the reaction HCOOH* → CHOH* + O* on Mo(321) precovered with 7.2 Cl per nm², 1.11 nm² cell by harmonic transition-state theory on rev-vdW-DF2 (remark: this method missed its lab check on clean surfaces' barriers; the layer rearranges into a higher form than its reference, and a lower one may exist; any barrier to entering the layer is left out) → log10 of the reaction probability per collision from the gas (300 °C, if the layer doesn't block it) 0.0
the reaction CH3CH2I* → C2H5* + I* on Ru(0001) precovered with 1.3 dmbd per nm², 1.59 nm² cell, dmbd: 2,3-dimethylbutadiene by harmonic transition-state theory on r2SCAN+rVV10//rev-vdW-DF2 (remark: the same calculation in rev-vdW-DF2 missed its lab check on clean surfaces' barriers; any barrier to entering the layer is left out; further bonds break past the saddle) → log10 of the reaction probability per collision from the gas (300 °C, if the layer doesn't block it) 0.0